compound  method  remark  result
tetragonal silver zinc tin sulfide (001)/hexagonal tungsten disulfide (0001) junction  r2SCAN+rVV10  -  interface separation energy 0.40 J m⁻²; shortest interatomic distance across the interface 2.57 angstrom; interface dipole (ID) 0.48 eV
cubic calcium(111)/cubic lutetium oxide (110) junction  r2SCAN+rVV10  this method failed a lab check: work of separation  interface separation energy 1.20 J m⁻²
two-layer Zr₅P₂S₄ slab  r2SCAN+rVV10  this method failed a lab check: work of separation  separation work 0.371 J m⁻²
Fm-3m HgF2(111) on P63/mmc InGaO3(0001)  r2SCAN+rVV10  -  interface separation energy 1.28 J m⁻²; shortest interatomic distance across the interface 1.84 angstrom; interface dipole (ID) -0.22 eV
Pbam Ti9Se2(010) on P-3m1 PtTe2(0001)  r2SCAN+rVV10  -  interface separation energy 1.23 J m⁻²; shortest interatomic distance across the interface 2.69 angstrom; ΔΦ (Ti₉Se₂ relative to PtTe₂) -0.41 eV
interface between calcium(001) and rock salt-type titanium nitride (001)  r2SCAN+rVV10  -  work of interfacial separation per unit area 1.10 J m⁻²; W_adh (upper limit 2 × metal surface energy) 1.10 J m⁻²; metal–substrate distance 2.45 angstrom
tetragonal thorium oxytelluride (001)/cubic indium phosphide (100) junction  r2SCAN+rVV10  -  interface separation energy 0.57 J m⁻²; shortest interatomic distance across the interface 3.07 angstrom; interface dipole (ID) -0.03 eV
cubic LuMg(100)/hexagonal hafnium(101̄0) junction  r2SCAN+rVV10  -  interface separation energy 2.84 J m⁻²; shortest interatomic distance across the interface 2.91 angstrom; ΔΦ (LuMg relative to Hf) -0.77 eV
Pm-3m MgPd(110) on F-43m ZnS(110)  r2SCAN+rVV10  this method failed a lab check: work of separation  interface separation energy 1.15 J m⁻²
P63/mmc Pr(0001) on Pnma NiSi(011)  r2SCAN+rVV10  -  interface separation energy 3.20 J m⁻²; shortest interatomic distance across the interface 2.81 angstrom; ΔΦ (Pr relative to NiSi) -1.45 eV
interface between barium(110) and tungsten carbide-type molybdenum monocarbide (101̄1)  r2SCAN+rVV10  -  work of interfacial separation per unit area 1.78 J m⁻²; W_adh (upper limit 2 × metal surface energy) 0.80 J m⁻²; Young–Dupré contact angle 0 degrees; metal–substrate distance 2.54 angstrom
orthorhombic lead zirconate (100)/cubic silver oxide (110) junction  r2SCAN+rVV10  -  interface separation energy 1.35 J m⁻²; shortest interatomic distance across the interface 2.08 angstrom; interface dipole (ID) -0.32 eV
interface between calcium(111) and CuAl2-type ditantalum silicide (101)  r2SCAN+rVV10  -  work of interfacial separation per unit area 2.08 J m⁻²; W_adh (upper limit 2 × metal surface energy) 1.12 J m⁻²; Young–Dupré contact angle 0 degrees; metal–substrate distance 2.35 angstrom
cubic silver bromide (100)/tetragonal InGaAs₂(001) [zincblende (100)] junction  r2SCAN+rVV10  -  interface separation energy 0.94 J m⁻²; shortest interatomic distance across the interface 2.65 angstrom; interface dipole (ID) 0.07 eV
Pm-3m NbIr3(110) on F-43m GaAs(110)  r2SCAN+rVV10  this method failed a lab check: work of separation  interface separation energy 3.29 J m⁻²
interface between indium(101) and orthorhombic perovskite-type yttrium orthoaluminate (001)  r2SCAN+rVV10  this method failed a lab check: a work of adhesion's change between two substrates  work of interfacial separation per unit area 0.72 J m⁻²; W_adh (upper limit 2 × metal surface energy) 0.72 J m⁻²; Young–Dupré contact angle 67 degrees
R-3m RbTmS2(0001) on Pnma YF3(101)  r2SCAN+rVV10  -  interface separation energy 0.25 J m⁻²; shortest interatomic distance across the interface 2.96 angstrom; interface dipole (ID) -0.68 eV
P6/mmm MgB2(10-10) on C2/m MgV2O6(001)  r2SCAN+rVV10  this method failed a lab check: work of separation  interface separation energy 2.00 J m⁻²
Pnma Ni2Ge(001) on Pna21 MgGeN2(010)  r2SCAN+rVV10  this method failed a lab check: work of separation  interface separation energy 2.15 J m⁻²
orthorhombic bismuth sulfide (100)/orthorhombic gadolinium orthogallate (001) junction  r2SCAN+rVV10  -  interface separation energy 0.82 J m⁻²; shortest interatomic distance across the interface 2.44 angstrom; interface dipole (ID) -0.07 eV
hexagonal chromium aluminum carbide (101̄0)/monoclinic Ta₂Te₃(201̄) junction  r2SCAN+rVV10  -  interface separation energy 0.55 J m⁻²; shortest interatomic distance across the interface 2.57 angstrom; ΔΦ (Cr₂AlC relative to Ta₂Te₃) -0.39 eV
cubic palladium(111)/cubic chromium(111) junction  r2SCAN+rVV10  -  interface separation energy 4.32 J m⁻²; shortest interatomic distance across the interface 2.47 angstrom; ΔΦ (Pd relative to Cr) 1.59 eV
Pm-3m LaCd(110) on Pmc21 ScAlN2(110) [wurtzite (10-10)]  r2SCAN+rVV10  this method failed a lab check: work of separation  interface separation energy 1.79 J m⁻²
orthorhombic nickel germanide (001)/tetragonal Zr₃GeO₈(001) junction  r2SCAN+rVV10  this method failed a lab check: work of separation  interface separation energy 0.95 J m⁻²